DFT results

| formula | symmetry | case | method | remark | result | measured |
|---|---|---|---|---|---|---|
| Pb₂HfNbO₆ (lead hafnium niobium oxide) | P4/mmm | +0.75% biaxial strain in the (001) plane | PBEsol | - | mean density of states in a window of roughly ±0.2 eV centred on EF 0.370 states/eV per atom; average in-plane stress (σxx + σyy)/2 (tensile > 0) 2.693 GPa | - |
| ordered CdSe₀.₂Te₀.₈ | C2/m | on the lattice of Sn5SeTe4 | PBE | doubtful | mean density of states in a window of roughly ±0.2 eV centred on EF 0.216 states/eV per atom | - |
| IrRu2NiAl4 | Pmm2 | - | PBE | - | mean density of states in a window of roughly ±0.2 eV centred on EF 0.213 states/eV per atom | - |
| TaVO₄ (tantalum vanadium oxide) | Cmmm | - | revPBE | - | mean density of states in a window of roughly ±0.2 eV centred on EF 0.519 states/eV per atom; spin polarization near EF 98.99 %; largest local spin magnetic moment μ_spin 1.821 μB | - |
| TaNb4N5 | R-3m | - | PBE | - | mean density of states in a window of roughly ±0.2 eV centred on EF 0.477 states/eV per atom | - |
| AgCd | Fd-3m | - | PBEsol | - | mean density of states in a window of roughly ±0.2 eV centred on EF 0.251 states/eV per atom; average Fermi velocity 14.83 10⁵ m/s | - |
| tetragonal BaFe₂As₂ | I4/mmm | - | r2SCAN | doubtful | mean density of states in a window of roughly ±0.2 eV centred on EF 0.607 states/eV per atom | - |
| ZnSiSb₂ | P3m1 | +3.6% uniaxial strain along [0001] | LDA | - | mean density of states in a window of roughly ±0.2 eV centred on EF 0.292 states/eV per atom; strain-induced change in total energy 10.28 meV per atom; axial stress under uniaxial loading (tensile positive) 3.300 GPa | - |
| Li₂AgP (lithium silver phosphide) | P6₃/mmc | at 3 GPa | PBE | - | mean density of states in a window of roughly ±0.2 eV centred on EF 0.073 states/eV per atom | - |
| romarchite (SnO) | - | -3.6% biaxial strain in the (001) plane | LDA | - | mean density of states in a window of roughly ±0.2 eV centred on EF 0.075 states/eV per atom | - |
| MnZn | Pm-3m | - | r2SCAN | - | mean density of states in a window of roughly ±0.2 eV centred on EF 0.473 states/eV per atom; average Fermi velocity 6.378 10⁵ m/s; spin polarization near EF -41.28 %; largest local spin magnetic moment μ_spin 3.876 μB | Mn0.50Zn0.50 (alloy, β1, CsCl type, Pm-3m): ordered moment 3.4 μB (for Mn, canted, total Mn moment, neutron diffraction) |
| AgGaSSe | R3m | - | LDA | - | mean density of states in a window of roughly ±0.2 eV centred on EF 0.755 states/eV per atom; average Fermi velocity 3.749 10⁵ m/s | - |